We ran r²SCAN on CrTiBa2O6 (space group #156) and found that its largest spin moment on one atom is 2.420 μB.
When Ni20Mn2HfP6 (space group #225) is calculated with GGA-PBE, the energy of formation is -0.45 eV/atom.
We ran SCAN on NbZr4N5 (space group #166) and found that its density of states within about 0.2 eV of the Fermi level is 0.324 states/eV per atom.
We ran GGA-PBEsol on GaIn2P3 (space group #119) (in the unit cell of In2GaAs3) (remark: doubtful: a control may not isolate what it is meant to, or may not be quite as described) and found that its shear modulus (Hill average) is 33.90 GPa, its Young's modulus (Hill average) is 79.52 GPa, its elastic constant C11 is 89.81 GPa, its elastic constant C12 is 6.79 GPa, its elastic constant C13 is 24.14 GPa and its elastic constant C33 is 75.15 GPa.
When Pt3Fe (space group #123) (uniaxial [001] strain of -1.6%) is calculated with GGA-PBEsol, the net moment is 0.00 μB/atom. When unstrained Pt3Fe (disordered, Fm-3m) is measured, the saturation moment per atom is 1 μB (disordered by plastic deformation, 24.9 at.% Fe).
We ran GGA-PBEsol on TiSnBa2O6 (space group #99) and found that its theoretical smallest direct gap is 2.687 eV.
When Mg4SSe3 (space group R3m) is calculated with GGA-PBE (remark: without LO-TO splitting), the top optical phonon is 357 cm-1.
We ran SevenNet-l3i5 (machine-learned potential) on SnSiO4 (space group #65) (biaxially strained by -1% in the (001) plane) and found that its energy relative to the unstrained cell is 2.202 meV/atom and its mean in-plane stress, positive in tension is -3.475 GPa.